Ru substituting for Ti at the (131) twin boundary in C54 TiSi2, most stable site, one solute atom per 0.73 nm², with a the shortest axis and c the longest
functional: r²SCAN
solute-to-nearest-Si distance for the Ru solute: 2.43 angstrom
solute-to-nearest-Ti distance for the Ru solute: 3.08 angstrom
q_Bader of the Ru solute: -0.90 e
Voronoi cell volume of the Ru solute: 13.3 Å³